Computed values

SrCu4P2 (R-3m, rhombohedral)
functional: SCAN
density of states within about 0.2 eV of the Fermi level: 0.203 states/eV per atom

SrCdSi (P6_3/mmc, hexagonal), cell parameters taken from SrAgSi
functional: DFT-r2SCAN
density of states within about 0.2 eV of the Fermi level: 0.276 states/eV per atom
Drude plasma energy (mean over directions): 2.553 eV
Drude plasma energy (in the basal plane): 2.971 eV
Drude plasma energy (along c): 1.379 eV
resistivity times mean free path, ρλ (mean over directions): 40.60 10⁻¹⁶ Ω m²
resistivity times mean free path, ρλ (in the basal plane): 31.63 10⁻¹⁶ Ω m²

AuAl (P2_13, cubic)
functional: DFT-HSE06
density of states within about 0.2 eV of the Fermi level: 0.208 states/eV per atom

Ta3MoO6 (R3, rhombohedral), cell parameters taken from V3MoO6
functional: LDA+U
density of states within about 0.2 eV of the Fermi level: 0.538 states/eV per atom

HfWSe2Te2 (P-6m2)
functional: SOGGA
density of states within about 0.2 eV of the Fermi level: 0.387 states/eV per atom

TaVMn (Imma, orthorhombic)
functional: DFT-r2SCAN
density of states within about 0.2 eV of the Fermi level: 0.820 states/eV per atom

Cs3O4F (I4/mmm, tetragonal), cell parameters taken from Rb3O4F
functional: HSEsol
density of states within about 0.2 eV of the Fermi level: 0.670 states/eV per atom

eta-AuSn4 (Ccce, orthorhombic), uniaxial [001] strain of +1.6%, laterally clamped
functional: MS0
density of states within about 0.2 eV of the Fermi level: 0.430 states/eV per atom

SrPd2In (P6_3/mmc, hexagonal), uniaxial [11-20] strain of +1%, laterally clamped
functional: HSEsol
density of states within about 0.2 eV of the Fermi level: 0.370 states/eV per atom
energy relative to the unstrained cell: 1.085 meV/atom
uniaxial stress, positive in tension: 1.500 GPa

DyCu4In (F-43m, cubic)
functional: rev-vdW-DF2+U
density of states within about 0.2 eV of the Fermi level: 1.409 states/eV per atom
spin polarisation near the Fermi level: -91.53 %

CaHfPt2Al (I-4m2, tetragonal)
functional: DFT-HSE06
density of states within about 0.2 eV of the Fermi level: 0.513 states/eV per atom

W2CuCS2 (P3m1, trigonal), cell parameters taken from Nb2CuCS2
functional: DFT (LDA)
density of states within about 0.2 eV of the Fermi level: 0.467 states/eV per atom